When the reaction Rh(EtCp)(chd)* + O* → Rh(chd)* + cyclo[C(CH2CH3)(O)CHCHCHCH]* on Rh(211) (chd: 1,3-cyclohexadiene) is calculated with harmonic transition-state theory on r2SCAN+rVV10//rev-vdW-DF2 (remark: the same calculation in rev-vdW-DF2 missed its lab check on barriers; an adsorbate's ring lies on the surface, and has nearly left its metal; a much lower path may exist; only an estimate, as no saddle converged; the slab's lower magnetic state isn't used), the log10 of the forward rate coefficient in s⁻¹ per surface site at 200 °C, for unit coverages of the reactants is -15.7, the log10 of the forward rate coefficient in s⁻¹ per surface site at 300 °C, for unit coverages of the reactants is -10.6 and the log10 of the forward rate coefficient in s⁻¹ per surface site at 400 °C, for unit coverages of the reactants is -7.0.
When the reaction CH2CCHC* → CH2C* + CHC* on Ir(111) precovered with 3.9 N per nm² (1.03 nm² cell) is calculated with harmonic transition-state theory on rev-vdW-DF2 (remark: this method missed its lab check on clean surfaces' barriers), the log₁₀ of the forward rate constant k<sub>f</sub> (s⁻¹) at 200 °C is -1.0, the log₁₀ of the forward rate constant k<sub>f</sub> (s⁻¹) at 300 °C is 1.6, the log₁₀ of the forward rate constant k<sub>f</sub> (s⁻¹) at 400 °C is 3.4 and the log₁₀(k_−1/s⁻¹), reverse step, per site with θ = 1 for each reacting adsorbate, T = 300 °C is 4.1.
When the reaction Ru(EtCp)(dmpd)* → Ru(CH3C(CH2)CHC(CH2)CH2)(EtCp)* + H* on Ru(10-15) precovered with 5.9 CO per nm² (1.69 nm² cell, dmpd: 2,4-dimethylpentadienyl) is calculated with harmonic transition-state theory on optB88-vdW//rev-vdW-DF2 (remark: the same calculation in rev-vdW-DF2 missed its lab check on clean surfaces' barriers; may be too fast, as any rise to the separated fragments isn't counted), the log₁₀ of the forward rate constant k<sub>f</sub> (s⁻¹) at 200 °C is 6.1, the log₁₀ of the forward rate constant k<sub>f</sub> (s⁻¹) at 300 °C is 7.4 and the log₁₀ of the forward rate constant k<sub>f</sub> (s⁻¹) at 400 °C is 8.3.